Calculated properties

Formula	Space group	Case	Functional	Remark	Result
bare, unpassivated (1̄11) surface of the monoclinic polymorph of ZrO₂	-	O atom (bonded to C and Si, and to Zr of the surface; one of 3 alike) of intact adsorbed Si(OEt)4, θ = 0.75 nm⁻²	PBEsol ΔSCF on r2SCAN+rVV10 geometries	its lab check passed, but had no case like this	O 1s binding energy (referenced to the vacuum level of the adsorbate-free surface, calibrated to one measured line) 537.65 eV; ΔEB(O 1s) relative to the substrate line 2.31 eV
purple gold	Fm3̄m, cubic	Ta_Al, rich limits from the elemental reference phases or the onset of spontaneous vacancy formation, neglecting secondary compound phases	PBEsol on r2SCAN geometries	not checked against measurements	solution energy of Ta under Au-rich conditions, relative to bulk Ta 1.31 eV; solution energy of Ta under Al-rich conditions, relative to bulk Ta 1.99 eV
insertion SiH₂Cl₂(g) + GeH₂(g) → GeH₃SiHCl₂(g)	-	-	ωB97X-D3(BJ)	-	298 K reaction entropy at 1 bar -143.8 J/(mol K); zero-point energy correction to the reaction enthalpy 11.7 kJ/mol
bare HfO₂(1̄11) slab of the monoclinic polymorph	-	reaction Hf(NMe2)4 → Hf(NMe2)3* + NMe2* (dissociative adsorption), surface cell area 1.31 nm²	r2SCAN+rVV10	this method missed its lab check on barriers; a higher saddle may lie on the way; other bonds change too; the saddle covers only a later part of the step; the saddle covers only part of the step	ΔE‡_rev 0.35 eV
Ge(111) with a monolayer of H (one on each outermost Ge atom)	-	etch step (*Ge)2GeF2 → the surface without it + GeF2(g) (GeF2 leaving; once the site has reacted with 1 HF), 1.25 nm² supercell	r2SCAN+rVV10	-	shift in the out-of-plane dipole per cell relative to the pre-step surface (positive toward vacuum, after reaction and loss of any volatile product) 0.30 e Å
H interstitial in amorphous In-Al-Zn-O (In:Al:Zn = 3:1:2)	-	sample #6, 154 atoms	r2SCAN + transition-state theory	a learned potential made the glass; not checked against measurements	ratio of proton to deuteron diffusion coefficients at 100 °C 1.4; ratio of proton to deuteron diffusion coefficients at 200 °C 1.4; ratio of proton to deuteron diffusion coefficients at 300 °C 1.4; ratio of proton to deuteron diffusion coefficients at 400 °C 1.4
missing nitrogen atom with 2 added hydrogen atoms near the interface of SiO₂ with the polar faces of GaN	-	d = 1.3 Å into GaN, interface 1: Ga-polar GaN(0001)/SiO₂	HSE	one site in one model; a metastable level; this method missed its lab check	energy of the 0/-1 transition level relative to the valence-band edge of GaN 2.32 eV
Ga₂O₃ (amorphous)	-	reaction Ga-O + HF → Ga-F + H-O of one molecule with one Ga-O bond, one bond selected for low E_product, r = 1.78 Å, θ(Ga–O–Ga) = 140°, nearest neighbors of attacked Ga: 4 O, of leaving O: 2 Ga	PBE0-D3(BJ) on r2SCAN+rVV10 geometries	a learned potential made the glass; the molecule falls apart with no barrier; the attacked bond doesn't fully break	calculated HOMO–LUMO gap of the product cell at Γ 4.50 eV
TiSi2	Fddd	C54 structure, axes b < a < c, in hydrostatic tension	r²SCAN	not checked against measurements; in r2SCAN an instability sets in before the peak	ideal-strength-to-triaxial-modulus ratio σid/(3B) 0.048
gaseous RhHBrCl3	-	-	ωB97X-D3(BJ)	a species has a lower, rearranged form	dipole moment μ 1.89 D
Pca2_1 Hf₀.₅Zr₀.₅O₂ (101) slab in vacuum (6 cation layers)	-	polar axis along c, alternating Hf and Zr planes, 3 H₂O adsorbed on each surface and 1 H⁺ transferred from the positive to the negative surface per 37 Å² cell	r2SCAN on r2SCAN+rVV10 geometries	not checked against measurements; the bare film is only metastable	ΔE_ads per cell for H₂O on the clean film (negative for exothermic adsorption) -9.248 eV
H interstitial near the SiO₂/4H-SiC(112̄0) interface	-	1.8 Å from interface 1 in a-SiO₂, bonded to 1 O for q = +1 and to 1 O for q = -1	TASK	one site in one model; shallow levels aren't counted; its rebonding leaves an atom further out short of a bond; the defect moves or rebonds away from this site; the H stays a proton, with its electrons on the stack's own atoms; its depth differs with its charge	stable charge state at the VBM of 4H-SiC 1 e; thermodynamically stable charge state with the Fermi level at the 4H-SiC CBM -1 e